Computed values

compound & symmetry & method & result \\
\hline
Y$_{2}$RuSnC & P4/mmm & r2SCAN & Y 4d contribution to N(E$_{F}$) in states per eV per Y atom 0.27; Ru 4d contribution to N(E$_{F}$) in states per eV per Ru atom 0.82; Sn 5s contribution to N(E$_{F}$) in states per eV per Sn atom 0.069; Sn 5p contribution to N(E$_{F}$) in states per eV per Sn atom 0.37; C 2p contribution to N(E$_{F}$) in states per eV per C atom 0.25 \\
Y$_{6}$Rh$_{5}$Pd & Cmmm & r2SCAN & Y 4d contribution to N(E$_{F}$) in states per eV per Y atom 0.37; Rh 4d contribution to N(E$_{F}$) in states per eV per Rh atom 0.47; Pd 4d contribution to N(E$_{F}$) in states per eV per Pd atom 0.18 \\
Sr$_{2}$Pt$_{7}$AlP$_{3}$ & I-4m2 & r2SCAN & Sr 4d contribution to N(E$_{F}$) in states per eV per Sr atom 0.16; Pt 5d contribution to N(E$_{F}$) in states per eV per Pt atom 0.33; Al 3p contribution to N(E$_{F}$) in states per eV per Al atom 0.10; P 3p contribution to N(E$_{F}$) in states per eV per P atom 0.33 \\
Sr$_{2}$AgRhO$_{5}$ & Cmcm & r2SCAN & Ag 4d contribution to N(E$_{F}$) in states per eV per Ag atom 0.39; Sr 4d contribution to N(E$_{F}$) in states per eV per Sr atom 0.035; Rh 4d contribution to N(E$_{F}$) in states per eV per Rh atom 0.94; O 2p contribution to N(E$_{F}$) in states per eV per O atom 0.28 \\
NbW$_{2}$Si$_{6}$ & C222 & r2SCAN & Nb 4d contribution to N(E$_{F}$) in states per eV per Nb atom 0.49; W 5d contribution to N(E$_{F}$) in states per eV per W atom 0.50; Si 3p contribution to N(E$_{F}$) in states per eV per Si atom 0.042 \\
Sc$_{6}$FeTe$_{2}$ & P-62m & r2SCAN & Sc 3d contribution to N(E$_{F}$) in states per eV per Sc atom 1.02; Fe 3d contribution to N(E$_{F}$) in states per eV per Fe atom 0.55; Te 5s contribution to N(E$_{F}$) in states per eV per Te atom 0.004; Te 5p contribution to N(E$_{F}$) in states per eV per Te atom 0.042 \\
C$_{16}$H$_{22}$Fe$_{3}$N$_{2}$O$_{20}$P$_{4}$ & P-1 & r²SCAN+rVV10 & N 2p contribution to N(E$_{F}$) in states per eV per N atom 0.57; H 1s contribution to N(E$_{F}$) in states per eV per H atom 0.002; Fe 3d contribution to N(E$_{F}$) in states per eV per Fe atom 1.51; C 2p contribution to N(E$_{F}$) in states per eV per C atom 0.24; P 3p contribution to N(E$_{F}$) in states per eV per P atom 0.008; O 2p contribution to N(E$_{F}$) in states per eV per O atom 0.013 \\
Ca$_{6}$O$_{5}$F & C2/m & r2SCAN & Ca 3d contribution to N(E$_{F}$) in states per eV per Ca atom 0.33; O 2p contribution to N(E$_{F}$) in states per eV per O atom 0.013; F 2p contribution to N(E$_{F}$) in states per eV per F atom 0.011 \\